First-principles data

When Sc4Pd2In5 in P2/m, monoclinic is calculated with r²SCAN, the plasma frequency is 3.76 eV, the rms Fermi velocity is 4.33 ×10⁵ m/s, the resistivity times mean free path is 17.2 ×10⁻¹⁶ Ω m², the lowest plasma frequency is 2.65 eV, the highest plasma frequency is 4.96 eV and the resistivity times mean free path along best axis is 10.6 ×10⁻¹⁶ Ω m². We ran r²SCAN on Ag4InGa in C2/m, monoclinic and found that its plasma frequency is 7.53 eV, its rms Fermi velocity is 11.7 ×10⁵ m/s, its resistivity times mean free path is 10.5 ×10⁻¹⁶ Ω m², its lowest plasma frequency is 7.02 eV, its highest plasma frequency is 8.15 eV and its resistivity times mean free path along best axis is 9.06 ×10⁻¹⁶ Ω m². When ScTaFe4 in F-43m, cubic is calculated with r²SCAN, the plasma frequency is 3.82 eV, the rms Fermi velocity is 3.63 ×10⁵ m/s, the resistivity times mean free path is 12.8 ×10⁻¹⁶ Ω m² and the spin polarisation of current is 16 %. We ran r²SCAN on FeRh5Cu2 in I4/mmm, tetragonal and found that its plasma frequency is 3.26 eV, its rms Fermi velocity is 2.41 ×10⁵ m/s, its resistivity times mean free path is 12.3 ×10⁻¹⁶ Ω m², its lowest plasma frequency is 3.23 eV, its highest plasma frequency is 3.32 eV and its resistivity times mean free path along best axis is 12.2 ×10⁻¹⁶ Ω m².